single Pt_Ru defect on a site 2.3 Å under the stepped (10-15) surface of Ru by BEEF-vdW on rescaled rev-vdW-DF2 geometries (remark: the same calculation in rev-vdW-DF2 missed its lab check on pure metals) => E<sub>sub</sub> (Pt replacing Ru, solid Pt and Ru as references) 0.24 eV, segregation energy E<sub>seg</sub> with respect to the same type of site at a depth of 3.9 Å (negative if this site is favoured) 0.20 eV
monoclinic ZrO<sub>2</sub> (P2<sub>1</sub>/c), substitutional hydrogen on the oxygen site, O site with CN = 3, q = +1, defect conc. 1E20/cm3, excl. free-carrier scattering by r²SCAN + T-matrix and Boltzmann transport (remark: this method missed its lab check on dopants that give free carriers; the defect's scattering is probably a little low; the host's anharmonic force constants fit less well than usual) => average defect scattering rate of 1.5 THz phonons from the force-constant difference alone 0.63 ns⁻¹, average defect scattering rate of 2 THz phonons from the force-constant difference alone 2.0 ns⁻¹, average defect scattering rate of 3 THz phonons from the force-constant difference alone 15 ns⁻¹, average defect scattering rate of 4 THz phonons from the force-constant difference alone 37 ns⁻¹, average defect scattering rate of 6 THz phonons from the force-constant difference alone 68 ns⁻¹, average defect scattering rate of 8 THz phonons from the force-constant difference alone 84 ns⁻¹
aqueous [Cu(CHN4)(H2O)4]⁺, square pyramidal, doublet, ligand bound by 1 ring N; ligand, in any protonation state: tetrazolate by ωB97M-V/SMD//B3LYP-D4 with 12 explicit outer waters => net IAO charge on the outer-sphere waters 0.28 e
the reaction SiH2N(C(CH3)(NCH3))(CH3)* → Me-amd* + SiH2* on Si-terminated IrSi(011) (axes b < a < c), Me-amd: N,N'-dimethylacetamidinate by rev-vdW-DF2 (remark: not checked against measurements) => reaction energy with each species adsorbed separately -0.06 eV
m-Hf<sub>0.5</sub>Zr<sub>0.5</sub>O<sub>2</sub> (-101) slab in vacuum (P21/c, 8 cation layers), strained +3% along both in-plane axes, Hf and Zr on alternating atomic planes, nothing adsorbed by one-shot HSE06 on r²SCAN+rVV10 orbitals and geometries (remark: not checked against measurements) => surface energy per unit area (mean of both faces, relative to the equally strained crystal) 1.3 J m⁻², energy difference ΔE relative to the undeformed monoclinic (P21/c) bulk crystal 446.9 meV per cation, energy of the equally strained parent crystal relative to the unstrained bulk monoclinic (P21/c) phase 82.6 meV per cation
free pair of neutral manganese and strontium atoms, lowest state identified, spin-unrestricted SCF by scalar-relativistic LDA (remark: unlike r2SCAN's) => net number of unpaired electrons at 0.35 Å 1
N_O in amorphous In-Ga-Zn-O (In:Ga:Zn = 2:3:1), at an O site with original bond lengths of 1.84 and 1.87 Å (Ga–O) and 2.07 Å (In–O) by HSE06 (remark: a learned potential made the glass; not checked against measurements, and a related check on crystals missed; one site in one model) => reaction energy for filling the oxygen vacancy with ½N<sub>2</sub> (charge state 0 → -1, Fermi level at the CBM, negative if favorable) 0.31 eV, reaction energy for filling the oxygen vacancy with ½N<sub>2</sub> (charge state +2 → -1, Fermi level at the CBM, negative if favorable) -1.28 eV
H-terminated Si(100)-(2×1), one H per surface dimer atom, GeH4 adsorbed, 1.18 nm² slab cell, gas phase at 10 Pa by transition-state theory on r²SCAN+rVV10 (remark: not checked against measurements) => log10(equilibrium coverage) of the molecularly adsorbed species at 250 °C, as a fraction of sites and with reactions neglected -8.9
gas-phase reaction AsH2(OMe) → AsH2 + OMe by ωB97M-V//PBE0-D3(BJ) (remark: not checked against measurements) => ΔH<sub>diss</sub>(298 K) of the bond 271.1 kJ/mol, Gibbs free energy change of the reaction at 298 K and 1 bar 223 kJ/mol, Gibbs free energy change of the reaction at 500 K and 1 bar 189 kJ/mol, Gibbs free energy change of the reaction at 700 K and 1 bar 157 kJ/mol
amorphous InGaZnO4, O atom (of a hydroxyl; neighbours Zn at 1.96 Å (which has 4 O), Zn at 2.14 Å (5 O), Ga at 2.30 Å (6 O); H at 0.983 Å; 0.98 Å from the defect) at interstitial H (charge +1; as a hydroxyl; nearest metals Ga at 2.5 Å, Zn at 2.5 Å, Zn at 2.7 Å, Ga at 2.8 Å and Ga at 3.0 Å), 1 eV broadening, energy scale calibrated to ZnO's measured peak by r²SCAN with a full core hole (remark: such values missed their lab check; a learned potential made the glass; includes a lasting rearrangement of the glass) => O K-edge absorption threshold (taken at a cross-section of 0.25 Mb) 533.65 eV, O K-edge XAS centroid (528–548 eV) 539.47 eV, position of the only O K-edge absorption peak 538.8 eV
4H-SiC, substitutional chlorine on the carbon site, 4H, hexagonal carbon site, +3 charge state, defect density 1e20 cm⁻³, electron-phonon scattering neglected, relaxation time approximation at 300 K by PBEsol (partly with r²SCAN force constants) + T-matrix and Boltzmann transport (remark: the same calculation in r2SCAN missed its lab check on dopants that give free carriers; the defect's scattering is probably a little low; from a small supercell, whose images affect the defect strongly) => frequency below which phonons carry 50% of the heat 3.1 THz, phonon MFP at 50% thermal conductivity accumulation 1400 nm
Mo6/Ti(0001) by PBEsol (remark: the slab's magnetism may be an artefact; the same calculation in r2SCAN+rVV10 missed its lab check; reactions weren't searched for, so a lower one may exist) => energy of a surface-bond-breaking form relative to the ground-state intact form -0.32 eV
bond-breaking step that turns adsorbed CH<sub>3</sub>C(CH<sub>2</sub>)CH<sub>2</sub> into adsorbed CH<sub>3</sub>C(CH)CH<sub>2</sub> plus hydrogen adatom on Al/Ir-terminated IrAl(110) by harmonic transition-state theory on r²SCAN+rVV10//rev-vdW-DF2 (remark: the same calculation in rev-vdW-DF2 missed its lab check on barriers) => log10(k<sub>f</sub>/s⁻¹) at 200 °C 7.3, log10(k<sub>f</sub>/s⁻¹) at 300 °C 8.4, log10(k<sub>f</sub>/s⁻¹) at 400 °C 9.2, log10 of the backward rate constant in site⁻¹ s⁻¹ at 300 °C and unit coverages 7.0
gaseous AlMeCl2(CO) by PBE0-D3(BJ) => dipole moment μ 3.17 D, energy of the highest-lying occupied molecular orbital -8.49 eV, theoretical E<sub>LUMO</sub> − E<sub>HOMO</sub> 5.99 eV, E<sub>ZPVE</sub> 121.2 kJ/mol, standard entropy S° at 298 K 398 J/(mol K), harmonic wavenumber of the strongest infrared band 2297 cm⁻¹
acetylacetone (enol) adsorbed on bare hexagonal La2O3(0001), not dissociated, surface concentration 0.83E14 cm-2 by RPBE-D3//r²SCAN+rVV10 (remark: at best metastable, as a reacted form is lower in r2SCAN+rVV10) => adsorbate binding energy E<sub>b</sub> (more negative = stronger binding) -0.79 eV
SiO<sub>2</sub> layer on the (110) surface of silicon, Si atom (bonded to 5 O at 1.65 to 1.83 Å; 1.8 Å from the defect's centre; 4.7 Å into the amorphous SiO2 from the interface) at an O dangling bond (backed by one Si) (charge -1; 5.8 Å into the amorphous SiO2 from the interface) in a stack by HSE06 ΔSCF (remark: atoms' shifts narrowly missed their lab check; one small model of the interface; atoms move off their sites; the frozen core made Si's shifts 12% too large in test molecules) => Si 2p binding energy shift with respect to the same atom without the defect -1.08 eV